Computed values

Cr3O4 (I41/amd)
functional: r²SCAN+U
avg. Bader charge (Cr): 1.72 e
avg. Bader charge (O): -1.29 e

orthorhombic PrSiAs3 (Pna2_1)
functional: DFT (r2SCAN)
avg. Bader charge (Pr): 1.70 e
avg. Bader charge (Si): 1.40 e
avg. Bader charge (As): -1.03 e

CaY2Te4 (P2/m)
functional: r²SCAN+rVV10
avg. Bader charge (Ca): 1.47 e
avg. Bader charge (Y): 1.86 e
avg. Bader charge (Te): -1.30 e

monoclinic CdSnGeO5 (C2/c)
functional: DFT (r2SCAN)
avg. Bader charge (Cd): 1.39 e
avg. Bader charge (Sn): 2.63 e
avg. Bader charge (Ge): 2.46 e
avg. Bader charge (O): -1.30 e

monoclinic Na2NiCoF6 (P2_1/c)
functional: r²SCAN+U
avg. Bader charge (Na): 0.91 e
avg. Bader charge (Ni): 1.48 e
avg. Bader charge (Co): 1.54 e
avg. Bader charge (F): -0.81 e

orthorhombic C22H14Br2N2 (Pnc2)
functional: r²SCAN+rVV10
avg. Bader charge (C): 0.08 e
avg. Bader charge (H): 0.07 e
avg. Bader charge (N): -1.28 e
avg. Bader charge (Br): -0.06 e

Ba3SrSi8O8N8 (P1)
functional: DFT (r2SCAN)
avg. Bader charge (Ba): 1.62 e
avg. Bader charge (Sr): 1.66 e
avg. Bader charge (Si): 3.23 e
avg. Bader charge (O): -1.62 e
avg. Bader charge (N): -2.42 e

triclinic InSe3 (P1)
functional: r²SCAN+rVV10
avg. Bader charge (In): 1.11 e
avg. Bader charge (Se): -0.37 e